First-principles data

Calculations on LaPd8Ga4 (I4/mmm, no. 139) with r2SCAN yield a La 5d projected DOS at the Fermi level (states/eV per La atom) of 0.62, a La 4f projected DOS at the Fermi level (states/eV per La atom) of 0.064, a Pd 4d projected DOS at the Fermi level (states/eV per Pd atom) of 0.28, a Ga 4s projected DOS at the Fermi level (states/eV per Ga atom) of 0.047 and a Ga 4p projected DOS at the Fermi level (states/eV per Ga atom) of 0.47.